First-principles data

BN (P63/mmc, #194), (0001) in-plane biaxial strain of +3.6%, no out-of-plane cell relaxation; r2SCAN (remark: doubtful); direction-averaged hole mass mh (harmonic mean): 1.320 m0
GaCuBaP2 (I-4m2, #119), applied [100]–[001] shear of +2.25%; PBE (remark: doubtful); electronic density of states near the Fermi level (within about 0.2 eV): 0.092 states/eV per atom
AlFe (Pm-3m, #221), (110)-plane biaxial strain: +2%; PBEsol; net magnetic moment μ: 0.36 Bohr magnetons per atom
BaMnPbBi (Imm2), +1.2% uniaxial strain along [001]; PBE; volume per atom: 33.1 Å^3/atom
Ni3Mn3AsP2 (P-6, #174); PBE (remark: not the ground state); length of lattice vector a: 5.958 angstrom; unit cell dimension c: 3.491 angstrom; density ρ: 7.392 g/cm^3; mean NN distance: 2.295 angstrom
Ga4PAs2Sb (Amm2, #38); SevenNet-l3i5+D3(BJ) (machine-learned potential); K0: 65 GPa
matlockite-type BaFCl (P4/nmm), +2.4% biaxial strain in the (001) plane, other dimensions held; PBE; mean NN distance: 2.893 angstrom; shortest center-to-vertex distance in the Ba coordination polyhedron: 2.703 angstrom; maximum first-shell Ba–neighbour separation r_max: 2.703 angstrom
V2AgScO6 (I-42m, #121); PBE; net magnetic moment μ: 0.20 Bohr magnetons per atom